When the (100) surface of theta-Al2O3 (C2/m) (17.4 Å film) is calculated with PBE+D3, the E_vac − E_CBM is 2.44 eV. In the lab, Al2O3 (amorphous) shows an electron affinity of 3 eV.

When the (11-20) Hg2PBr surface (#160) (t_film = 6.5 Å) is calculated with PW91, the E_vac − E_CBM is 3.97 eV.

We ran PBE+D4 on LaO (Fm-3m) and found that its mean density of states in a window of roughly ±0.2 eV centred on EF is 0.493 states/eV per atom and its average band velocity magnitude at EF is 7.086 10⁵ m/s.

We ran PBE+D3(BJ) on Li incorporated on the Zn sublattice (site 1 of 3) in MgZn5O6 (#146) (1 in every 20 substituted) (remark: doubtful: it includes the strain energy of another functional's geometry) and found that its energy of substitution is 0.70 eV.

We ran DFT (r2SCAN) on the (10-10) TiAl surface (#164) (t_film = 10.2 Å) and found that its electron work function is 4.07 eV.

When Mo substituting for Zr in C15 ZrV2 (Fd-3m) (1 in 8) is calculated with DFT (r2SCAN), the energy of substitution is -0.28 eV.

When Ag2Au (#15) is calculated with PET-OMat-S (machine-learned potential), the cell volume per atom is 17.8 Å3/atom.

When the (11-20) surface of WCr2P3 (P-6m2) (6.2 Å film) is calculated with DFT (r2SCAN) (remark: doubtful), the specific surface energy is 2.53 J m-2.